DFT results

Formula	System	Theory	Remark	Result
(111) surface of silicon with one H atop every top-layer Si atom	etch step (*Si)SiH(OH)2 + H2O(g) → *SiH + SiH(OH)3(g) (H2O breaking the last Si-Si back bond), simulation cell with a 1.15 nm² cross-section parallel to the surface	rev-vdW-DF2//r²SCAN+rVV10	not checked against measurements	adsorption energy before reaction (negative if bound) -0.39 eV; reaction energy (from the separated reactants to the separated products) -0.80 eV; reaction energy (from the separated reactants to the adsorbed products, before desorption) -1.01 eV; desorption energy of the gaseous product 0.21 eV
α-cristobalite SiO2(101) with a surface F concentration of 4.9 × 10¹⁴ atoms/cm²	etch step (*O)3SiF + COF2(g) → (*O)2SiF2 + *OCOF (COF2 breaking the Si-O back bond), computational cell spanning 1.63 nm² in the surface plane	r²SCAN+rVV10	not checked against measurements	adsorption energy before reaction (negative if bound) -0.32 eV; reaction energy (from the separated reactants to the product) 0.15 eV; reaction energy (from the separated reactants to the product, at the best site found) 0.10 eV
Si0.5Ge0.5(100)-(2×1) with its dimer atoms each bearing one Cl	etch step (*Ge)(*Si)SiCl2 + HCl(g) → (*Si)SiCl3 + *GeH (HCl breaking the Si-Ge back bond; once the site has reacted with 1 Cl2), simulation cell with a 1.22 nm² cross-section parallel to the surface	rev-vdW-DF2//r²SCAN+rVV10	not checked against measurements; includes the strain of a crowded layer; one random arrangement of the alloy	adsorption energy before reaction (negative if bound) -0.16 eV; reaction energy (from the separated reactants to the product, at the best site found) -0.40 eV
GaAs(110) surface without adsorbates	reaction Mg(C5H5)2(g) → MgC5H5* + C5H5* (dissociative adsorption; MgC5H5 goes to the As atom and C5H5 to the Ga atom) at two bonded surface atoms (bare Ga and bare As), cell cross-section 1.35 nm² parallel to the surface	rev-vdW-DF2//r²SCAN+rVV10	not checked against measurements	adsorption energy before reaction (negative if bound) -0.66 eV; reaction energy (from the separated reactants to the product) -0.55 eV